First-principles data

| formula | space group | system | functional | shortest Pd–Ge separation, defect charge +2 [angstrom] | shortest Pd–Ge separation, defect charge +1 [angstrom] | shortest Pd–Ge separation, defect charge 0 [angstrom] |
|---|---|---|---|---|---|---|
| alpha-GeSe | Pnma | interstitial Pd | r²SCAN+rVV10 | 2.35 | 2.37 | 2.38 |